Task: estimate the transition-state theory on r2SCAN+rVV10 (no better than guessing on published processes) result for the initial uptake of HfCl4 after the inhibitor pyridine (100 Pa; a full layer wherever it stays) on clean TiN(100) vs. a-SiO$_2$ with 4.1 OH/nm² (p$_{precursor}$ = 10 Pa) (remark: this method missed its lab check on sticking probabilities; first steps on ideal surfaces, not a film's selectivity; one patch of a glass that a learned potential made; the limits are for a further step that takes 1 s or no time; the slab has a lower form; this approach missed its lab check on selectivity; uptake on TiN(100) is rough).
Answer: lower limit of log10 of the uptake rate on TiN(100) over that on SiO2 (250 °C) -16.9, lower limit of log10 of the uptake rate on TiN(100) over that on SiO2 (350 °C) -16.9, upper limit of log10 of the uptake rate on TiN(100) over that on SiO2 (250 °C) -15.0 and upper limit of log10 of the uptake rate on TiN(100) over that on SiO2 (350 °C) -13.1